Computed values

r²SCAN predicts that Nb3MnRh4 intermetallic [Pmma] has a mean atomic volume of 15.2 Å³/atom. r2SCAN+rVV10 gives C10H16Cl4N6Pd [P-1] an elastic constant C11 of 24.5 GPa, an elastic constant C12 of 12.3 GPa, an elastic constant C13 of 16.5 GPa, an elastic constant C22 of 33.3 GPa, an elastic constant C23 of 13.7 GPa and an elastic constant C33 of 23.1 GPa. r²SCAN predicts that MoPd6Cu intermetallic [P4/mmm] has an imaginary part of the interband dielectric function at 3 eV of 16 and an imaginary part of the interband dielectric function at 5 eV of 5.8. r²SCAN gives Y2AgGa3 intermetallic [P3m1] an avg. Im ε_inter for λ from 800 to 2500 nm of 24. r2SCAN+U gives U2(C2O4)F6·2H2O [C2/c] an energy above hull (E_hull) of 4 meV per atom and a density of 5.25 g cm⁻³. r²SCAN predicts that Y2NbRu2 intermetallic [Immm] has a C_abs/V of a small sphere in water (400–700 nm) of 13 μm²/μm³ and a C_abs/V of a small sphere in water (700–1350 nm) of 4.2 μm²/μm³. r²SCAN gives Cs3KMg2F9 (cesium potassium magnesium fluoride) [P-3m1] a main component Vzz of the EFG tensor at K of -1.59 ×10²¹ V/m², an EFG asymmetry parameter η at the K site of 0.00, a magnitude of CQ(K) of 2.32 MHz, a frequency of the uppermost K NQR line of 1.16 MHz, a main component Vzz of the EFG tensor at Mg of 0.19 ×10²¹ V/m² and an EFG asymmetry parameter η at the Mg site of 0.00. r²SCAN predicts that scheelite-type AgTcO4 [I41/a] has a me* of 1.40 mₑ. r²SCAN predicts that Y2MgAu2 intermetallic [P4/mbm] has an imaginary part of the interband dielectric function at 0.5 eV of 62, an imaginary part of the interband dielectric function at 0.75 eV of 39, an imaginary part of the interband dielectric function at 1 eV of 38, an imaginary part of the interband dielectric function at 1.25 eV of 26, an imaginary part of the interband dielectric function at 1.5 eV of 20 and an imaginary part of the interband dielectric function at 2 eV of 9.1. r2SCAN+rVV10 predicts that Ba5SnI4 (barium tin iodide) [I4/m] has a Ba 5d partial density of states at the Fermi level per eV per Ba atom of 0.74, a Sn 5s partial density of states at the Fermi level per eV per Sn atom of 0.003, a Sn 5p partial density of states at the Fermi level per eV per Sn atom of 0.17 and an I 5p partial density of states at the Fermi level per eV per I atom of 0.034. r2SCAN+rVV10 gives RbCuVTe3 (rubidium copper vanadium telluride) [P21/m] a main component Vzz of the EFG tensor at Rb of -3.22 ×10²¹ V/m², an EFG asymmetry parameter η at the Rb site of 0.28, a magnitude of CQ(Rb) of 10.4 MHz, a frequency of the uppermost Rb NQR line of 5.26 MHz, a main component Vzz of the EFG tensor at Cu of -1.16 ×10²¹ V/m² and an EFG asymmetry parameter η at the Cu site of 0.47. r²SCAN gives Sc4GaCSb [Cmcm] a Bader volume averaged over Sc sites of 12.0 Å³, a Bader volume averaged over Ga sites of 36.9 Å³, a Bader volume averaged over C sites of 16.3 Å³ and a Bader volume averaged over Sb sites of 40.3 Å³. r²SCAN predicts that BaPbTc2O8 (barium lead technetium oxide) [C2/m] has a total magnetic moment per atom of 0.00 μ_B/atom. r²SCAN gives MgNiIn5 [P4/mmm] an imaginary part of the interband dielectric function at 0.5 eV of 136, an imaginary part of the interband dielectric function at 0.75 eV of 67, an imaginary part of the interband dielectric function at 1 eV of 45, an imaginary part of the interband dielectric function at 1.25 eV of 33, an imaginary part of the interband dielectric function at 1.5 eV of 32 and an imaginary part of the interband dielectric function at 2 eV of 25. r2SCAN+U gives SnVSbO6 [P42nm] an energy above hull (E_hull) of 0.0 meV per atom, a density of 6.28 g cm⁻³ and a SOC-corrected formation energy of -2.044 eV per atom. r²SCAN predicts that HfCoZn2 intermetallic [Pmmn] has a Fermi-level density of states g(EF) in the presence of SOC of 0.43 per eV per atom and a cohesive energy per atom with spin-orbit coupling (SOC) of 3.59 eV per atom. r2SCAN+rVV10 gives CsCrNpS4 (cesium chromium neptunium sulfide) [P-1] a Nv at room temperature of 1.9e+20 cm⁻³, a valence-band separation Ev1 − Ev2 within the VBM spin channel of 0.12 eV and an energy spacing ΔE between the α- and β-spin valence-band tops of 1.43 eV. r2SCAN+rVV10 predicts that anti-Ruddlesden-Popper Ca4Sb2O [I4/mmm] has a m*_DOS (electrons) of 0.32 mₑ, a conduction band effective density of states Nc at room temperature of 4.6e+18 cm⁻³, an E_CB2 − E_CB1 of 0.52 eV, a mh* of 0.47 mₑ, a valence band DOS mass of 0.88 mₑ and a Nv at room temperature of 2.1e+19 cm⁻³. r²SCAN predicts that CaAg2Sn intermetallic [Pmmn] has a Bader volume averaged over Ca sites of 14.4 Å³, a Bader volume averaged over Ag sites of 23.2 Å³ and a Bader volume averaged over Sn sites of 30.0 Å³. r²SCAN gives CaPd5Ga7 [Imm2] a C_abs/V of a small sphere in water (400–700 nm) of 18 μm²/μm³ and a C_abs/V of a small sphere in water (700–1350 nm) of 4.0 μm²/μm³. r²SCAN gives ScNi2Ge (scandium nickel germanide) [Cmcm] a formation energy of -0.59 eV per atom. r²SCAN predicts that ScTaRu2 intermetallic [Pmma] has a Sc 3d partial density of states at the Fermi level per eV per Sc atom of 0.13, a Ta 5d partial density of states at the Fermi level per eV per Ta atom of 0.29 and a Ru 4d partial density of states at the Fermi level per eV per Ru atom of 0.15. r2SCAN+U predicts that CsFe(SO4)2 [P-3m1] has a distance between the nearest sulfur and oxygen atoms of 1.45 angstrom, a distance between the nearest iron and oxygen atoms of 1.99 angstrom and a distance between the nearest cesium and oxygen atoms of 3.18 angstrom. r2SCAN+rVV10 predicts that (UO2)2(C2O4)(OH)2·2H2O [P-1] has an elastic constant C11 of 54.5 GPa, an elastic constant C12 of 16.2 GPa, an elastic constant C13 of 36.0 GPa, an elastic constant C22 of 47.8 GPa, an elastic constant C23 of 24.6 GPa and an elastic constant C33 of 83.4 GPa. r2SCAN+rVV10 predicts that GeAsSe [C2/m] has a mean Bader effective charge QB of Ge of 0.72 e, a mean Bader effective charge QB of As of -0.17 e and a mean Bader effective charge QB of Se of -0.55 e. HSE gives Cs2K3AuP2 (cesium potassium gold phosphide) [P63/mmc] a calculated direct band gap of 1.23 eV, a bandgap calculated with spin–orbit coupling (SOC) of 1.04 eV and a calculated Eg^dir (with SOC) of 1.17 eV. r²SCAN gives PuTc2Ge2C [P4/mmm] a formation energy of -0.36 eV per atom. r²SCAN predicts that Sr4Sb2O9 [P21/c] has a VB1–VB2 splitting of 0.00 eV. r²SCAN gives CoGaSn intermetallic [F-43m] a B0 of 121 GPa. r²SCAN gives Zr5NiSn3 intermetallic [P63/mcm] a mean atomic volume of 21.0 Å³/atom. r²SCAN predicts that ZrTiRh intermetallic [P4/nmm] has an intensity reflection coefficient at 450 nm of 51 %, an intensity reflection coefficient at 550 nm of 62 %, an intensity reflection coefficient at 633 nm of 63 % and an intensity reflection coefficient at 650 nm of 62 %. r²SCAN gives Y5Ag intermetallic [P4/mmm] an unscreened free-electron (Drude) plasma energy of 2.92 eV, a lowest bare plasma energy over all polarisations of 1.49 eV, a first (lowest) plasmon energy of 11.95 eV, a plasmonic FOM (−Re ε/Im ε) at 633 nm of 0.06, a solar absorptance αs (opaque) of 46 % and a VLT (10 nm film) of 31 %.